Calculated properties

Formula & Space group & Theory & Result \\
\hline
CdZn3O4 & Pmm2 & DFT-PBEsol & arithmetic mean of the Voigt and Reuss shear moduli 31.97 GPa; E_Hill 88.80 GPa; Poisson's ratio (Voigt–Reuss–Hill average) 0.389; polycrystalline P-wave velocity 5.370 km s⁻¹; v_t (polycrystal) 2.292 km s⁻¹ \\
ZrAgGa2 & P4/mmm & PET-OMAD-S (machine-learned potential) & arithmetic mean of the Voigt and Reuss shear moduli 47.77 GPa; E_Hill 124.6 GPa; second-order elastic constant C11 144.6 GPa; second-order elastic constant C12 91.24 GPa; second-order elastic constant C13 82.40 GPa; second-order elastic constant C33 151.3 GPa \\